Computed values

At the HSE06 hybrid DFT level, K6BeSi8 [Pa-3] shows a calculated E_gap of 2.3 eV.
At the r2SCAN meta-GGA level, Mn2CoNiSe4 [I-4] shows a calculated density of 5.01 g/cc, a cohesive energy per atom of 3.81 eV/atom and a total DOS at the Fermi energy of 0.334 per eV per atom.
According to HSE06 hybrid DFT, AlAuS2 [I-42d] has a volume of 21 Å³ per atom.
According to HSE06 hybrid DFT, potassium lanthanum double tungstate [I-4] has a calculated E_gap of 5.6 eV.